With DD-PBE0 on HSE06 geometries, we obtain for Zn(Ga)–Zn(Ga) in wurtzite gallium nitride (charge 0, spin 1, about Cs symmetry, nucleus: Ga with 4 N at 1.93 to 1.94 Å, 1.93 Å from the atom with the most spin) (remark: probably depends on the cell's size; the isotropic part lacks core polarization) an A_iso(⁶⁹Ga) of -59.7 MHz and a ⁶⁹Ga anisotropic hyperfine parameter b (A∥ = a + 2b) of 1.48 MHz.